[MACE-MPA-0 (machine-learned potential)] cubic CuAg₃I₄ in P4̄3m, cubic: VRH shear modulus G = 7.18 GPa, Hill-averaged Young's modulus = 19.90 GPa, highest zone-center phonon frequency of the computed cell = 115.8 cm⁻¹, E_mix (ref. CuI and AgI, both F4̄3m) = 4.071 meV/atom
[SevenNet-l3i5+D3(BJ) (machine-learned potential)] monoclinic TiGe₂O₆ in C2, monoclinic: VRH shear modulus G = 15.82 GPa, Hill-averaged Young's modulus = 38.28 GPa, highest zone-center phonon frequency of the computed cell = 924.3 cm⁻¹, E_mix (ref. GeO₂ and TiO₂, both P3121) = -4.772 meV/atom, ν (Hill average) = 0.210, polycrystalline longitudinal sound velocity = 3.497 km/s
[GFN1-xTB (tight binding)] cubic ordered In₀.₇₅Ga₀.₂₅N in P4̄3m, cubic: VRH shear modulus G = 35.74 GPa, Hill-averaged Young's modulus = 93.41 GPa, E_mix (ref. InN and GaN, both F4̄3m) = -39.75 meV/atom, ν (Hill average) = 0.307, Vickers hardness (empirical model) = 5.396 GPa, polycrystalline longitudinal sound velocity = 4.594 km/s
[PET-OMat-S (machine-learned potential)] orthorhombic Ag₃TaS₂Te₂ in Cmm2, orthorhombic: VRH shear modulus G = 11.22 GPa, Hill-averaged Young's modulus = 28.58 GPa, highest zone-center phonon frequency of the computed cell = 380.0 cm⁻¹
[PET-OMAD-S (machine-learned potential)] orthorhombic In₅N₂P₃ in Imm2, orthorhombic: VRH shear modulus G = 34.69 GPa, Hill-averaged Young's modulus = 91.11 GPa
[PET-MAD-S 1.6 (machine-learned potential)] In2AlP2Sb in P-3m1: VRH shear modulus G = 25.39 GPa, Hill-averaged Young's modulus = 68.03 GPa, elastic tensor component C11 = 117.5 GPa, elastic tensor component C12 = 56.67 GPa, elastic tensor component C13 = 51.14 GPa, elastic tensor component C33 = 90.91 GPa
[DFT (PBE)] ScInAl4N6 in Cm: VRH shear modulus G = 88.38 GPa, Hill-averaged Young's modulus = 226.2 GPa
[DFT (PBEsol)] Pb5S2Se3 in I4/mmm: VRH shear modulus G = 31.13 GPa, Hill-averaged Young's modulus = 78.80 GPa, elastic tensor component C11 = 95.82 GPa, elastic tensor component C12 = 58.86 GPa, elastic tensor component C13 = 13.22 GPa